| Crystal | Space group | Functional | Formation energy [eV per atom] |
|---|---|---|---|
| LiDyF4 | I41/a | r2SCAN meta-GGA | -4.1 |
| Fe₇O₉F₃ | P1 | r2SCAN+U | -1.9 |